When tetragonal Ga2TeSe4 (I4/m, #87) (+2% strain along the [001] axis, no transverse cell relaxation) is calculated with HSE06, the theoretical bandgap energy is 2.3 eV.

When In5P3Sb2 (Imm2) is calculated with HSE06, the theoretical bandgap energy is 0.2 eV.

When tetragonal Ag2NiAu (P4/mmm, #123) (at 4.5 GPa) is calculated with TPSS, the theoretical bandgap energy is 0.0 eV.

We ran HSE12 on trigonal AuPd2CuSn2 (P3m1, #156) (under uniaxial strain of +0.5% in the [1-100] direction) and found that its theoretical bandgap energy is 0.0 eV.

We ran rSCAN on orthorhombic CsSnI2Br (Pmmm, #47) and found that its theoretical bandgap energy is 1.8 eV. Experiment gives CsSnI2Br (phase not stated) an optical gap of 1.37 eV (Tauc plot).

We ran LDA on tetragonal PtAuNiGa (P4/nmm, #129) and found that its theoretical bandgap energy is 0.0 eV.

We ran PBEsol+DMFT on NiCo6Ge (P-6m2) (-0.75% biaxial strain in the (0001) plane) and found that its theoretical bandgap energy is 0.0 eV.

When FeRh2S4 (P-1) (-1% uniaxial strain along [001]) is calculated with HSE06, the theoretical bandgap energy is 0.0 eV.